the first transition state in the aqueous cleavage of the Si-C bond of Si(OH)3-CH2SiH3 (a cluster model of SiC or SiCO) by OH⁻, 1 further explicit water, etchant at 1 mol/L, associative path; at this point: Si-O forms and H transfer | B3LYP-D4/C-PCM | Si–C distance to the leaving group 1.868 Å | magnitude of the imaginary wavenumber 204 cm^-1 | forming Si–O bond distance 2.344 Å | ∠(incoming group···central atom–leaving group) 86 deg